First-principles data

[r²SCAN with HSE06's shift] amorphous As9S85Se6 (remark: a learned potential made the glass): index of refraction (n) for 1550 nm light = 2.162
[r2SCAN meta-GGA] Zr₀.₆₁Ti₀.₂La₀.₁₂Hf₀.₀₇O₁.₉₄ glass (remark: a learned potential made the glass): static dielectric constant ε0 = 24.999
[r2SCAN meta-GGA] O₀.₆La₀.₂Al₀.₂ glass, interstitial Li atom (Liᵢ), site-averaged, EF at the VBM, referenced to bcc Li (remark: the same calculation in HSE06 failed its lab check; a learned potential made the glass): formation energy of the +1 charge state = -3.37 eV, formation energy of the 0 charge state = 0.47 eV
[r²SCAN+rVV10] amorphous Si64Na27P9 oxide (remark: a learned potential made the glass): dens. = 2.34 g cm⁻³